{"compound": "bare Ru(0001) slab", "system": "AlCl3 adsorbed on a full inhibitor layer of aniline (bound by aniline → C6H6N* + ½ H2; 1.9 per nm²), less one molecule per cell,, at a gas pressure of 10 Pa, in a 1.57 nm² simulation cell", "method": "transition-state theory on rev-vdW-DF2//r2SCAN+rVV10", "remark": "not checked against measurements; with estimated vibrations", "base-10 logarithm of the equilibrium fractional coverage of the intact adsorbate at 250 °C, without reactions": 0.0}
{"compound": "amorphous Si₃N₄ with surface densities of 4.3 NH₂ and 4.3 NH per nm²", "system": "RuO4 adsorbed on a full inhibitor layer of trichloro(propyl)silane (bound by Si(nPr)Cl3 + H* → SiC3H7Cl2* + HCl; 2.6 per nm²), less one molecule per cell,, at a gas pressure of 10 Pa, in a 1.16 nm² simulation cell", "method": "transition-state theory on rev-vdW-DF2//r2SCAN+rVV10", "remark": "not checked against measurements; one patch of a glass that a learned potential made; the slab has a lower form; with estimated vibrations", "base-10 logarithm of the equilibrium fractional coverage of the intact adsorbate at 250 °C, without reactions": -8.3}